Simulation summary

DD-r2SCANH run on KSO4 (space group P-1), substitutional F impurity at the O site (site 4 of 4), 1 in 16 finished: calculated HOMO-LUMO energy gap ΔEHL = 5.563 eV, total spin magnetic moment of the cell = 1 μB, largest local magnetic moment (spin contribution) = 0.562 μB
DFT (LDA) run on Ca2FeO3Br (space group P4/nmm), sheet, 1 layer (remark: not the ground state) finished: N(E) within ~0.2 eV of EF = 0.330 states/eV per atom, spin polarization near the Fermi level = -73.94 %, largest local magnetic moment (spin contribution) = 3.631 μB
HISS run on Ni2PtCoFe2 (space group P4mm), (110)-oriented surface, 7.3 Å film finished: vacuum work function = 4.4 eV
DFT (r2SCAN) run on Al6S2OSe6 (space group Imm2) finished: average volume per atom = 24 Å^3/atom
hybrid DFT (HSE06) run on BiMg2Rb2As (space group Imma) finished: enthalpy of mixing ΔH_mix from the P4/nmm end members RbMgAs and RbMgBi = 16.98 meV per atom
DFT (r2SCAN) run on CoRuSrO6 (space group P312), neutral F interstitial, 27-atom cell (remark: doubtful) finished: largest displacement of a host atom = 0.407 Å
vdW-DF-C09 run on D019 Ir3Mo, substitutional Lu impurity at the Mo site, 1 in 6 (remark: doubtful: it includes the strain energy of another functional's geometry) finished: substitution energy E_sub = -1.0 eV
DFT (r2SCAN) run on Ba6Zn2HgIn3 (space group Immm) finished: N(E) within ~0.4 eV of EF = 0.738 states/eV per atom, isotropic shear modulus μ (Hill approximation) = 14.74 GPa, modulus of elasticity (Hill average) = 36.77 GPa, highest Γ-point phonon frequency of the simulation cell = 93.21 cm-1, enthalpy of mixing ΔH_mix from the Fm-3m end members Ba2ZnIn and Ba2HgIn = -0.052 meV per atom, Poisson's ratio from the Hill-averaged bulk and shear moduli = 0.247